1. Rh₃Cu₅ in #166, neutral vacancy on the Rh sublattice, 32-atom cell: vdW-DF-C09 density of states N(E) averaged over approximately EF ± 0.4 eV 0.872 states/eV per atom
2. ordered Sr₀.₅Ca₀.₅Si₂ (100) in #119, 8.6 Å film: HSE03+SOC theoretical band-gap energy 0.00 eV
3. ZnAl₃ (010) in #12, 5.6 Å film: HSE06 density of states N(E) averaged over approximately EF ± 0.2 eV 0.396 states/eV per atom
4. Ba₂Ag₄Zn₃Ga in #115: r2SCAN+SOC density of states N(E) averaged over approximately EF ± 0.4 eV 0.501 states/eV per atom